DFT results

| compound | case | functional | remark | +1/-1 CTL relative to the Si0.5Ge0.5 VBM [eV] |
|---|---|---|---|---|
| H_i near the SiO2/Si-strained Si0.5Ge0.5(001) interface | 5.4 Å inside a-SiO2 from interface 1, coordinated by 1 O (q = +1) or 1 Si (q = -1) | TASK | one site in one model; its depth differs with its charge; the same calculation in HSE06 missed its lab check | 0.04 |